ωB97M-V/SMD//B3LYP-D4 predicts that the second TS of Si-N bond scission by HF in aqueous solution (Si(NH<sub>2</sub>)<sub>2</sub>(OH)-NHSiH<sub>3</sub> cluster model of silicon nitride) (1 further explicit water, etchant at 1 mol/L, associative path; at this point: 2 H transfers) has a Si-N Wiberg bond order (bond to the leaving group) of 0.50, an intrinsic atomic orbital charge on the central Si of 1.82 e and an intrinsic atomic orbital charge on the leaving N of -1.01 e.
ωB97M-V/SMD//B3LYP-D4 gives the fifth intermediate in the aqueous cleavage of the Si-N bond of Si(NHSiH3)F2-NHSiH3 (a cluster model of silicon nitride) by HF with HCl (3 further explicit waters, etchant at 1 mol/L, its parts already together, associative path; at this point: adduct) a Si-N Wiberg bond order (bond to the leaving group) of 0.45, an intrinsic atomic orbital charge on the central Si of 1.91 e, an intrinsic atomic orbital charge on the leaving N of -0.92 e and a Si-O Wiberg bond order (new bond) of 0.54.
ωB97M-V/SMD//B3LYP-D4 gives the Si(OH)<sub>3</sub>-NH<sub>2</sub> cluster (model of Si3N4) at the intermediate of aqueous Si-N bond cleavage by HF (1 further explicit water, etchant at 1 mol/L, associative path; at this point: adduct) a Si-N Wiberg bond order (bond to the leaving group) of 0.42, an intrinsic atomic orbital charge on the central Si of 1.92 e, an intrinsic atomic orbital charge on the leaving N of -0.77 e and a Si-F Wiberg bond order (new bond) of 0.52.
ωB97M-V/SMD//B3LYP-D4 gives the second intermediate in the aqueous cleavage of the Si-N bond of SiCl(OH)2-NHSiH3 (a cluster model of nitride with leftover Cl) by HF with H3PO4 (3 further explicit waters, etchant at 1 mol/L, its parts already together, associative path; at this point: adduct) a Si-N Wiberg bond order (bond to the leaving group) of 0.55, an intrinsic atomic orbital charge on the central Si of 1.77 e and an intrinsic atomic orbital charge on the leaving N of -0.96 e.
ωB97M-V/SMD//B3LYP-D4 gives the second transition state of water-phase Si-N scission in the silicon nitride model Si(NHSiH<sub>3</sub>)F<sub>2</sub>-NHSiH<sub>3</sub> by a HF/HCl etchant (3 further explicit waters, etchant at 1 mol/L, its parts already together, associative path; at this point: 2 H transfers) a Si-N Wiberg bond order (bond to the leaving group) of 0.66, an intrinsic atomic orbital charge on the central Si of 1.97 e and an intrinsic atomic orbital charge on the leaving N of -1.06 e.
ωB97M-V/SMD//B3LYP-D4 predicts that the first intermediate in the aqueous cleavage of the Si-N bond of Si(NHSiH3)2(NH2)-NHSiH3 (a cluster model of silicon nitride) by OH⁻ with N(CH3)4⁺ (3 further explicit waters, etchant at 1 mol/L, its parts already together, associative path; at this point: adduct) has a Si-N Wiberg bond order (bond to the leaving group) of 0.72, an intrinsic atomic orbital charge on the central Si of 1.68 e, an intrinsic atomic orbital charge on the leaving N of -1.16 e and a Si-O Wiberg bond order (new bond) of 0.47.
ωB97M-V/SMD//B3LYP-D4 gives the fourth intermediate in the aqueous cleavage of the Si-N bond of Si(OSiH3)2(NH2)-NHSiH3 (a cluster model of silicon oxynitride) by water (helped by NH3) (3 further explicit waters, etchant at 1 mol/L, associative path; at this point: adduct) a Si-N Wiberg bond order (bond to the leaving group) of 0.42, an intrinsic atomic orbital charge on the central Si of 1.81 e and an intrinsic atomic orbital charge on the leaving N of -0.95 e.
ωB97M-V/SMD//B3LYP-D4 predicts that the second TS of Si-N bond scission by H<sub>3</sub>PO<sub>4</sub> in aqueous solution (Si(OH)<sub>3</sub>-NHSiH<sub>3</sub> cluster model of silicon nitride) (1 further explicit water, etchant at 1 mol/L, associative path; at this point: Si-N breaks) has a Si-N Wiberg bond order (bond to the leaving group) of 0.18, an intrinsic atomic orbital charge on the central Si of 1.91 e and an intrinsic atomic orbital charge on the leaving N of -0.99 e.
ωB97M-V/SMD//B3LYP-D4 gives intermediate 3 for the HF<sub>2</sub>⁻-mediated scission of the Si–N bond in Si(NH<sub>2</sub>)<sub>2</sub>(OH)–NHSiH<sub>3</sub> (model cluster for SiNₓ) in water (4 further explicit waters, etchant at 1 mol/L, associative path; at this point: adduct) a Si-N Wiberg bond order (bond to the leaving group) of 0.36, an intrinsic atomic orbital charge on the central Si of 1.81 e, an intrinsic atomic orbital charge on the leaving N of -0.96 e and a Si-F Wiberg bond order (new bond) of 0.49.
ωB97M-V/SMD//B3LYP-D4 gives the second transition state in the aqueous cleavage of the Si-N bond of Si(OSiH3)3-NHSiH3 (a cluster model of silicon oxynitride) by water (helped by NH3) (3 further explicit waters, etchant at 1 mol/L, associative path; at this point: H transfer) a Si-N Wiberg bond order (bond to the leaving group) of 0.78, an intrinsic atomic orbital charge on the central Si of 1.80 e and an intrinsic atomic orbital charge on the leaving N of -1.17 e.
ωB97M-V/SMD//B3LYP-D4 gives TS-1 of the aqueous Si–N bond cleavage of Si(NHSiH<sub>3</sub>)(NH<sub>2</sub>)<sub>2</sub>–NHSiH<sub>3</sub> (cluster representing Si3N4) by HF<sub>2</sub>⁻ with NH<sub>4</sub>⁺ (3 further explicit waters, etchant at 1 mol/L, its parts already together, associative path; at this point: Si-F forms) a Si-N Wiberg bond order (bond to the leaving group) of 0.81, an intrinsic atomic orbital charge on the central Si of 1.75 e, an intrinsic atomic orbital charge on the leaving N of -1.18 e and a Si-F Wiberg bond order (forming bond) of 0.14.
ωB97M-V/SMD//B3LYP-D4 predicts that the third intermediate in the aqueous cleavage of the Si-N bond of Si(OH)-NH at a corner of the cage Si4(NH)6, whose other corners bear H (a cluster model of silicon nitride) by H3PO4 (3 further explicit waters, etchant at 1 mol/L, associative path; at this point: adduct) has a Si-N Wiberg bond order (bond to the leaving group) of 0.77, an intrinsic atomic orbital charge on the central Si of 1.78 e and an intrinsic atomic orbital charge on the leaving N of -1.19 e.